DFT results

Crystal; System; Functional; Remark; Harmonic wavenumber (intensity-weighted mean) [cm-1]
hydroxylated (101) face of α-cristobalite SiO2 with 4.9 OH nm⁻² present as single silanols; "band of the rock of CH3 bonded to C (mixed with the C-C stretch of CH3 bonded to C; the 2nd highest in wavenumber of 3 such; 2 modes per cell) at the reacting site after the step O-HfCl3* + iPrOH → O-HfCl2(OiPr)* + HCl (earlier: HfCl4 binds at O-H and loses Cl as HCl), computational cell 1.6 nm² in area"; rev-vdW-DF2; "such values missed their lab check in r2SCAN+rVV10; the product may have lower forms"; 900